Calculated properties

Q: What does r²SCAN+rVV10 give for a freestanding HfO2 membrane with (001) faces and 4 cation layers, derived from the monoclinic P21/c polymorph (with 2 × (O replaced by 2 F) on each face per 26 Å² cell) (remark: not checked against measurements; the k-mesh can miss a band edge)?
A: The electron affinity measured from the bulk EC to the mean of the two surface vacuum levels is 4.95 eV.